Simulation summary

double perovskite Mn$_{2}$CrSbO$_{6}$, (001)-oriented surface, terminated by half a plane of Mn$_{2}$O$_{2}$, with 2 O beneath
functional: r²SCAN+U
surface energy: 1.39 J/m²